Task: estimate the r²SCAN ΔSCF result for S on O's site next to interstitial Cu in monoclinic HfO2 (P21/c) (charge -1, on the O site with 3 Hf at 2.04 to 2.14 Å, atom: Cu with 3 O at 1.97 to 2.42 Å, 1 S at 2.49 Å and 5 Hf at 2.63 to 2.84 Å, part of the defect) (remark: such values missed their lab check, which had only other elements).
Answer: Cu 2p binding energy minus that of copper substituting for hafnium in charge state -3 2.66 eV, Cu 2p initial-state CLS vs. Cu_Hf (q = -3) 3.36 eV and core-hole screening contribution to the Cu 2p binding-energy shift with respect to substitutional Cu_Hf with charge -3 -0.70 eV